First-principles data

transition-state theory on optB88-vdW//r²SCAN+rVV10 (no better than guessing on published processes) gives the initial uptake of MoOCl4 after the inhibitor pyridine (100 Pa; a full layer wherever it stays) on clean (110) surface of molybdenum in comparison with amorphous SiO$_{2}$ bearing 4.1 OH per square nanometer (precursor partial pressure 10 Pa) (remark: r2SCAN+rVV10 missed its lab check on sticking probabilities; first steps on ideal surfaces, not a film's selectivity; one patch of a glass that a learned potential made; the limits are for a further step that takes 1 s or no time; the slab has a lower form; this approach missed its lab check on selectivity; uptake on Mo(110) may be too high) a minimum log10 ratio of the uptake rate on Mo(110) to that on SiO$_{2}$ at 550 °C of -2.4 and an upper limit of the log10 uptake-rate ratio Mo(110)/SiO$_{2}$ at 550 °C of 2.4.